Calculated properties

compound & space group & functional & refractive index n (λ → ∞) & electronic contribution to the dielectric constant & real refractive index (589 nm) & optical birefringence (λ → ∞) & 589 nm birefringence & direct-transition absorption onset at α = 1 × 10⁴ cm⁻¹ [eV] \\
\hline
C$_{16}$H$_{13}$BrN$_{4}$O$_{4}$S & P-1, No. 2 & r²SCAN+rVV10 shifted to the HSE06 gap & 1.98 & 3.90 & 2.29 & 0.766 & 1.346 & 2.44 \\